Computed values

Task: estimate the r²SCAN+rVV10 result for a slab of Pca2_1 ZrO2(001) in contact on both sides with the Co face of short-circuited CoSi2(001) electrodes (8 cation planes thick, fluorite-type CoSi2 strained to fit the film, abrupt single-domain model, polarization counted from cubic fluorite, polarized from bottom to top, with one O moved from the film's outermost layer into the electrode at the top interface, one per 53 Å², neutral cell) (remark: this method missed its lab check).
Answer: energy to move that O into the electrode 3.46 eV

Q: What does spin-polarized r²SCAN+rVV10 on geometries relaxed without spin give for a slab of Pca2_1 HfO2(001) in contact on both sides with the Co face of short-circuited CoSi2(001) electrodes (8 cation planes thick, fluorite-type CoSi2 strained to fit the film, abrupt single-domain model, polarization counted from cubic fluorite, polarized from bottom to top, with one O moved from the film's outermost layer into the electrode at the bottom interface, one per 52 Å², neutral cell) (remark: the same calculation in r2SCAN+rVV10 missed its lab check; the electrode is strained by up to 5.6%)?
A: The energy to move that O into the electrode is 2.94 eV.

Task: estimate the LDA on r²SCAN+rVV10 geometries result for a ferroelectric Pca2_1 HfO2(001) film sandwiched between Ti-terminated TiN(111) electrodes under short-circuit conditions (8 cation planes thick, rock-salt TiN strained to fit the film, abrupt single-domain model, polarization counted from cubic fluorite, polarized from bottom to top, with one O moved from the film's outermost layer into the electrode at the bottom interface, one per 79 Å², neutral cell) (remark: the same calculation in r2SCAN+rVV10 missed its lab check; an electrode reconstructed; the defect may be spread over several sites; includes a slide or shear of the stack).
Answer: energy to move that O into the electrode 0.60 eV

Task: estimate the LDA on r²SCAN+rVV10 geometries result for a shorted capacitor of polar (Pca21) ZrO2 (001) between Mo(110) electrodes (8 cation planes thick, bcc Mo strained to fit the film, abrupt single-domain model, polarization counted from cubic fluorite, polarized from bottom to top, with one O moved from the film's outermost layer into the electrode at the bottom interface, one per 80 Å², neutral cell) (remark: the same calculation in r2SCAN+rVV10 missed its lab check).
Answer: energy to move that O into the electrode 2.82 eV

Q: What does r²SCAN+rVV10 give for a shorted capacitor of polar (Pca21) ZrO2 (001) between RhAl(110) electrodes (8 cation planes thick, CsCl-type RhAl strained to fit the film, abrupt single-domain model, polarization counted from cubic fluorite, polarized from bottom to top, with one O moved from the film's outermost layer into the electrode at the top interface, one per 80 Å², neutral cell) (remark: this method missed its lab check; an electrode reconstructed; the defect may be spread over several sites; includes a slide or shear of the stack)?
A: The energy to move that O into the electrode is 2.81 eV.

Q: What does PBEsol on r²SCAN+rVV10 geometries give for a shorted capacitor of polar (Pca21) Hf0.5Zr0.5O2 (001) between Cr(110) electrodes (8 cation planes thick, ordered alloy, bcc Cr strained to fit the film, abrupt single-domain model, polarization counted from cubic fluorite, polarized from bottom to top, with one O moved from the film's outermost layer into the electrode at the bottom interface, one per 79 Å², neutral cell) (remark: the same calculation in r2SCAN+rVV10 missed its lab check; the electrode is strained by up to 5.4%)?
A: The energy to move that O into the electrode is 2.76 eV.